First-principles data

With r2SCAN+U, we obtain for the (11-20) rhombohedral cobalt orthogermanate surface (space group R-3m, no. 166) (terminated by a half-occupied layer of CoO2, with CoGeO2 beneath, from the bulk band edges) an electron affinity χ of 3.92 eV. Calculations on the (100) surface of ErPtSb (space group F-43m) (ending in ErSb over Pt, from the bulk band edges) with HSE06 (remark: 4f levels left out) yield an electron affinity χ of 2.76 eV. Calculations on the (100) orthorhombic K2InCl5·H2O surface (space group Pnma, no. 62) (Cl-terminated, with O beneath, from the bulk band edges) with HSE06 yield an electron affinity χ of 3.44 eV. With HSE06, we obtain for the (110) surface of Ba4P2O (space group Cmce) (ending in half a plane of O over P, from the bulk band edges) an electron affinity χ of 1.61 eV.